First-principles data

r2SCAN+rVV10 predicts that Ba2Zr7O16 (R-3) has a calculated Eg of 4.33 eV.